Within hybrid DFT (HSE06), Re replacing Zn (ReZn) in B4 ZnO (charge +2, spin 3/2, about Cs symmetry, nucleus: Zn with 4 O at 1.96 to 2.07 Å, 3.47 Å from the atom with the most spin, mean of 2 alike) (remark: the isotropic part lacks core polarization) is found to have a ⁶⁷Zn HFC tensor eigenvalue of least magnitude of 3.24 MHz, a middle ⁶⁷Zn A-tensor principal value (ordered by magnitude) of 3.25 MHz and a largest-magnitude principal value of the ⁶⁷Zn hyperfine tensor of 4.01 MHz. Within hybrid DFT (HSE06), the vacancy-Zn pair (VAl–ZnAl) in corundum (Al₂O₃) (charge -1, spin 3/2, about C1 symmetry, nucleus: Zn with 6 O at 1.93 to 2.18 Å, part of the defect, 4.69 Å from the atom with the most spin) (remark: the ground state is unsure; the isotropic part lacks core polarization) is found to have a ⁶⁷Zn HFC tensor eigenvalue of least magnitude of -6.01 MHz, a middle ⁶⁷Zn A-tensor principal value (ordered by magnitude) of -11.3 MHz and a largest-magnitude principal value of the ⁶⁷Zn hyperfine tensor of -12.1 MHz. Mn on Ga's site in InGaZnO4 (P2/m) (Ga and Zn ordered in rows, charge -1, spin 5/2, about Cs symmetry, nucleus: Zn with 4 O at 1.93 to 2.01 Å, 3.33 Å from the atom with the most spin, mean of 2 alike) was studied in hybrid DFT (HSE06) (remark: the isotropic part lacks core polarization), where its ⁶⁷Zn HFC tensor eigenvalue of least magnitude equals 0.75 MHz, its middle ⁶⁷Zn A-tensor principal value (ordered by magnitude) equals 0.93 MHz and its largest-magnitude principal value of the ⁶⁷Zn hyperfine tensor equals 1.23 MHz. The Zn-In pair (ZnGa–InGa) in wurtzite GaN (charge 0, spin 1/2, about Cs symmetry, nucleus: Zn with 4 N at 1.98 to 2.13 Å, part of the defect, 2.13 Å from the atom with the most spin) was studied in hybrid DFT (HSE06) (remark: the isotropic part lacks core polarization), where its ⁶⁷Zn HFC tensor eigenvalue of least magnitude equals -39.1 MHz, its middle ⁶⁷Zn A-tensor principal value (ordered by magnitude) equals -58.8 MHz and its largest-magnitude principal value of the ⁶⁷Zn hyperfine tensor equals -65.8 MHz.